Crystal, Space group, Case, Method, Remark, Result
3R-RhCuO2, -, "missing O atom, in the growth environment that most promotes this defect", r2SCAN with HSE06 band edges, further charges may be stable, energy of formation for net charge +2 with the electron chemical potential at the VBM 2.28 eV; energy of formation for net charge +1 with the electron chemical potential at the VBM 1.76 eV; energy of formation for net charge 0 with the electron chemical potential at the VBM 1.52 eV; energy of formation for net charge -1 with the electron chemical potential at the VBM 3.41 eV
barium magnesium phosphide (BaMg2P2), P-3m1, "P interstitial, in the growth environment that most promotes this defect", r2SCAN+rVV10 with HSE06 band edges, further charges may be stable, energy of formation for net charge +3 with the electron chemical potential at the VBM 0.44 eV; energy of formation for net charge +2 with the electron chemical potential at the VBM 0.94 eV; energy of formation for net charge +1 with the electron chemical potential at the VBM 1.41 eV; energy of formation for net charge 0 with the electron chemical potential at the VBM 2.59 eV; energy of formation for net charge -1 with the electron chemical potential at the VBM 3.62 eV; energy of formation for net charge -2 with the electron chemical potential at the VBM 6.17 eV
copper mercury oxide (Cu2HgO4), I41/a, "missing Cu atom, in equilibrium with the host's decomposition products", r2SCAN with HSE06 band edges, further charges may be stable, energy of formation for net charge +1 with the electron chemical potential at the VBM 1.02 eV; energy of formation for net charge -1 with the electron chemical potential at the VBM 3.88 eV; energy of formation for net charge -2 with the electron chemical potential at the VBM 6.36 eV; energy of formation for net charge -3 with the electron chemical potential at the VBM 8.07 eV
SrMgSi, Pnma, "P on Si's site, in the growth that favours it most", r2SCAN with HSE06 band edges, -, energy of formation for net charge +1 with the electron chemical potential at the VBM 0.14 eV; energy of formation for net charge 0 with the electron chemical potential at the VBM 0.48 eV
copper indium hafnium sulfide (CuInHfS4), Imma, "N substituting for S, Wyckoff position 8h (0, 0.01, 0.25), at the chemical potential limit most favourable to the defect", r2SCAN with HSE06 band edges, -, energy of formation for net charge +1 with the electron chemical potential at the VBM 2.04 eV; energy of formation for net charge -1 with the electron chemical potential at the VBM 2.32 eV
Zn3Te2Se, Cc, "Al substituting for Zn, under growth conditions most conducive to the defect, on the 4a site at (0, 0.08, 0)", r2SCAN+rVV10 with HSE06 band edges, -, energy of formation for net charge +1 with the electron chemical potential at the VBM -0.81 eV; energy of formation for net charge 0 with the electron chemical potential at the VBM 1.40 eV; energy of formation for net charge -1 with the electron chemical potential at the VBM 3.80 eV
lanthanum sulfide, Pnma, "missing La atom, Wyckoff position 4c at (0.14, 0.25, 0.2), growth conditions giving the defect its lowest formation energy", r2SCAN+rVV10 with HSE06 band edges, further charges may be stable, energy of formation for net charge +3 with the electron chemical potential at the VBM 1.66 eV; energy of formation for net charge +1 with the electron chemical potential at the VBM 2.51 eV; energy of formation for net charge 0 with the electron chemical potential at the VBM 3.66 eV; energy of formation for net charge -1 with the electron chemical potential at the VBM 4.03 eV; energy of formation for net charge -3 with the electron chemical potential at the VBM 5.71 eV
indium gallium nitride (InGa7N8), Cm, "missing N atom, Wyckoff position 2a at (0.69, 0, 0.0), chemical potentials set by the host's decomposition phases", r2SCAN with HSE06 band edges, further charges may be stable, energy of formation for net charge +3 with the electron chemical potential at the VBM -0.12 eV; energy of formation for net charge +2 with the electron chemical potential at the VBM 0.50 eV; energy of formation for net charge +1 with the electron chemical potential at the VBM 1.11 eV; energy of formation for net charge 0 with the electron chemical potential at the VBM 3.78 eV